Simulation summary

α-cristobalite SiO2(101) with 4.9 single silanols per nm², HfCl4 adsorbed on a full inhibitor layer of (dimethylamino)trimethylsilane (bound by SiMe3(NMe2) + H* → SiC3H9* + C2H7N; 2.5 per nm²), 1.63 nm² cell, gas at 10 Pa by transition-state theory on r2SCAN+rVV10 (remark: not checked against measurements; with estimated vibrations) => log10 of the equilibrium fractional coverage of the molecular (non-dissociated) precursor state at 250 °C, ignoring its reactions -9.8
amorphous HfO₂ surface bearing 6.7 OH groups per nm², HfCl4 adsorbed on a full inhibitor layer of methanethiol (bound by MeSH + OH* → CH3S* + H2O; 3.3 per nm²), lateral cell area 1.19 nm², under 10 Pa of gas by transition-state theory on r2SCAN+rVV10 (remark: not checked against measurements; one patch of a glass that a learned potential made; with estimated vibrations) => log10 of the equilibrium fractional coverage of the molecular (non-dissociated) precursor state at 250 °C, ignoring its reactions -0.1